- InAsSSe3 in No. 1: evGW0@r2SCAN computed band gap 2.0 eV
- SrV2PdSe8 in No. 147: vdW-DF-cx lowest optical phonon at the zone centre (negative if imaginary) 33.56 cm⁻¹
- Sr2YAuO6 in Fm-3m: MACE-MPA-0 (machine-learned potential) lowest optical phonon at the zone centre (negative if imaginary) -160.0 cm⁻¹
- BaCdAsH in No. 129: r2SCAN lowest optical phonon at the zone centre (negative if imaginary) 59.40 cm⁻¹
- SnHf2SiO8 in No. 65: PBEsol lowest optical phonon at the zone centre (negative if imaginary) 73.03 cm⁻¹, mean electronic relative permittivity 4.555, long-wavelength refractive index (mean over directions) 2.134
- SrMg2N2 in No. 164, under uniaxial strain of -1.5% in the [1-100] direction: MN12-SX computed band gap 3.0 eV
- La2YCd in P4/mmm: r2SCAN+SOC computed band gap 0.0 eV
- MgCd3SeSTe2 in Pm: HSE06 formation energy -0.8 eV per atom
- Y2NiZnC in No. 123: MACE-MPA-0 (machine-learned potential) lowest optical phonon at the zone centre (negative if imaginary) 26.83 cm⁻¹
- ScRhPt2 in No. 123: PET-MAD-S 1.6 (machine-learned potential) volume 15 Å³ per atom
- HfZrGe2As2 in P4mm: HSE06 formation energy -0.8 eV per atom
- FrRbSe3S in Cm: HSE12s (remark: doubtful: it includes the strain energy of another functional's geometry) energy of mixing from FrRbSe4 and FrRbS4 in the C2/m structure 12.25 meV/atom
- Al2Ga2P3As in No. 156: r2SCAN (remark: without LO-TO splitting) highest zone-center phonon frequency 447 cm⁻¹
- Cs2LiInF6 in No. 164, +0.75% shear, axes [11-20] and [0001]: r2SCAN computed smallest direct gap 6.551 eV
- LuScB2O6 in No. 148, under uniaxial strain of +1% in the [0001] direction, other dimensions fixed: CAM-B3LYP lowest optical phonon at the zone centre (negative if imaginary) 143.0 cm⁻¹
- N2S3O in No. 9: r2SCAN+D3(BJ) formation energy 0.1 eV per atom
- Zr3NbN4 in No. 25: r2SCAN density of states within about 0.2 eV of the Fermi level 0.375 states/eV per atom
- Mn5Pd in No. 123: PBEsol (remark: doubtful) lowest optical phonon at the zone centre (negative if imaginary) 99.27 cm⁻¹
- BaCrNiAs2 in I-4m2, at 4 GPa: PBEsol lowest optical phonon at the zone centre (negative if imaginary) 103.1 cm⁻¹
- RhCuAl2 in No. 186: PBEsol lowest optical phonon at the zone centre (negative if imaginary) 76.58 cm⁻¹, resistivity from phonons at 300 K (in the basal plane) 10.26 μΩ cm, resistivity from phonons at 300 K (along c) 15.27 μΩ cm, electron-phonon coupling constant λ 0.370, electrons' mean free path at 300 K 9.156 nm
- Sr2HfTe4 in No. 55: PBEsol (remark: without LO-TO splitting) highest zone-center phonon frequency 165 cm⁻¹
- HfWMo2S8 in No. 5: r2SCAN+rVV10 formation energy -1.1 eV per atom
- GaB4P4Sb in No. 82: MS-B86bl mean electron effective mass 0.31 electron masses
- Rb2ZnSiTe4 in I-42m: HSE06 computed band gap 1.9 eV